Computed values

| Formula | System | Method | Remark | Result |
|---|---|---|---|---|
| Ta at the Σ3 CSL twist boundary on the (110) plane of bcc Mo | substituting for Mo, 1.19 solute atoms per nm² | r²SCAN + Landauer transport | this method missed its lab check on pure metals' clean boundaries; the solute hardly binds there; the solute's site lies off the boundary plane; may not be converged | solute contribution to the specific grain boundary resistance 0.023 fΩ m²; areal resistance 0.783 fΩ m²; average reflection probability R 47.5 %; Landauer conductance per unit cross-sectional area 0.6070 ×10¹⁵ S/m² |
| B incorporated interstitially at a (101) twin boundary (TB) in MnP-type NiSi | 0.99 solute atoms per nm² | PBEsol + Landauer transport | the same calculation in r2SCAN missed its lab check on pure metals' clean boundaries; a lower structure may exist; may not be converged | solute contribution to the specific grain boundary resistance -0.2 fΩ m²; areal resistance 1.40 fΩ m²; average reflection probability R 47.0 %; Landauer conductance per unit cross-sectional area 0.3349 ×10¹⁵ S/m² |
| tungsten at the Σ5 [001](210) symmetrical tilt grain boundary in fcc iridium | substituting for Ir, 6.05 solute atoms per nm² | PBEsol with spin–orbit coupling + Landauer transport | the same calculation in r2SCAN missed its lab check on pure metals' clean boundaries; may not be converged | solute contribution to the specific grain boundary resistance 0.574 fΩ m²; areal resistance 1.07 fΩ m²; average reflection probability R 67.7 %; Landauer conductance per unit cross-sectional area 0.6323 ×10¹⁵ S/m² |
| oxygen at an asymmetric Σ75 (3 $\bar{4}$ 0)/(2 $\bar{1}$1 10) grain boundary with a misorientation of 52.2° in CsCl-type NiAl | lowest arrangement found, 4.88 solute atoms per nm² | PBEsol + Landauer transport | the same calculation in r2SCAN missed its lab check on pure metals' clean boundaries; the solute changed the boundary's structure; a lower structure may exist; may not be converged | solute contribution to the specific grain boundary resistance 0.531 fΩ m²; areal resistance 1.22 fΩ m²; average probability that an electron coming from the (3 $\bar{4}$ 0) grain is reflected 55.6 %; average probability that an electron coming from the (2 $\bar{1}$1 10) grain is reflected 55.9 %; Landauer conductance per unit cross-sectional area 0.4572 ×10¹⁵ S/m² |
| N at the Σ3(112)[1$\bar{1}$0] symmetric tilt GB in fcc Rh | interstitial, 2.83 solute atoms per nm² | PBEsol + Landauer transport | the same calculation in r2SCAN missed its lab check on pure metals' clean boundaries; the solute changed the boundary's structure; the functionals differ widely on the added resistance; may not be converged | solute contribution to the specific grain boundary resistance 0.013 fΩ m²; areal resistance 0.399 fΩ m²; average reflection probability R 47.8 %; Landauer conductance per unit cross-sectional area 1.199 ×10¹⁵ S/m² |
| C at the Σ9 (111)/(-1-15)[1-10] asymmetric tilt grain boundary in fcc Cu | interstitial, 3.01 solute atoms per nm² | r²SCAN + Landauer transport | this method missed its lab check on pure metals' clean boundaries; a lower structure may exist; may not be converged | solute contribution to the specific grain boundary resistance 0.231 fΩ m²; areal resistance 0.374 fΩ m²; average probability that an electron coming from the (111) grain is reflected 29.1 %; average probability that an electron coming from the ($\bar{1}$$\bar{1}$5) grain is reflected 30.0 %; Landauer conductance per unit cross-sectional area 0.7908 ×10¹⁵ S/m² |
| substitutional Al on the Mo site at the (112)[1$\bar{1}$0] symmetric tilt grain boundary of C11b MoSi$_{2}$ | 2.44 solute atoms per nm² | PBEsol + Landauer transport | the same calculation in r2SCAN missed its lab check on pure metals' clean boundaries; may not be converged; sensitive to the cell, as the crystal has few channels | solute contribution to the specific grain boundary resistance 2.6 fΩ m²; areal resistance 16.3 fΩ m²; average reflection probability R 70.2 %; Landauer conductance per unit cross-sectional area 0.04305 ×10¹⁵ S/m² |
| P solute at the (10$\bar{1}$1)[1$\bar{2}$10] STGB in hcp Ru | substituting for Ru, 7.6 solute atoms per nm² | LAK + Landauer transport | the same calculation in r2SCAN missed its lab check on pure metals' clean boundaries; may not be converged | solute contribution to the specific grain boundary resistance 0.369 fΩ m²; areal resistance 0.657 fΩ m²; average reflection probability R 51.6 %; Landauer conductance per unit cross-sectional area 0.7862 ×10¹⁵ S/m² |
| θ-CuAl$_{2}$ symmetric tilt grain boundary (112)[1$\bar{1}$0] with substitutional Cl on Al sites | 1.21 solute atoms per nm² | r²SCAN + Landauer transport | this method missed its lab check on pure metals' clean boundaries; may include another fault beside the boundary; a lower structure may exist; may not be converged | solute contribution to the specific grain boundary resistance 0.218 fΩ m²; areal resistance 0.806 fΩ m²; average reflection probability R 44.5 %; Landauer conductance per unit cross-sectional area 0.5522 ×10¹⁵ S/m² |
| interstitial F at the (131) twin boundary in C54 TiSi2 | 2.74 solute atoms per nm², with a the shortest axis and c the longest | r²SCAN + Landauer transport | this method missed its lab check on pure metals' clean boundaries; may not be converged | solute contribution to the specific grain boundary resistance -0.030 fΩ m²; areal resistance 1.92 fΩ m²; average reflection probability R 54.5 %; Landauer conductance per unit cross-sectional area 0.2842 ×10¹⁵ S/m² |
| substitutional Cl on the Al site at the Σ7(321)[-111] symmetric tilt grain boundary in CsCl-type RuAl | 1.0 solute atoms per nm² | r²SCAN + Landauer transport | this method missed its lab check on pure metals' clean boundaries; may not be converged | solute contribution to the specific grain boundary resistance 0.13 fΩ m²; areal resistance 1.25 fΩ m²; average reflection probability R 63.1 %; Landauer conductance per unit cross-sectional area 0.5043 ×10¹⁵ S/m² |
| Cl at the asymmetric 61.9° grain boundary (1 -5 5)/(-7 -1 1) (Σ17) in fluorite CoSi2 | lowest arrangement found, 3.96 solute atoms per nm² | r²SCAN + Landauer transport | this method missed its lab check on pure metals' clean boundaries; the solute changed the boundary's structure; a lower structure may exist; may not be converged | solute contribution to the specific grain boundary resistance -0.42 fΩ m²; areal resistance 2.55 fΩ m²; average probability that an electron coming from the (1 $\bar{5}$ 5) grain is reflected 67.2 %; average probability that an electron coming from the ($\bar{7}$ $\bar{1}$ 1) grain is reflected 66.8 %; Landauer conductance per unit cross-sectional area 0.2626 ×10¹⁵ S/m² |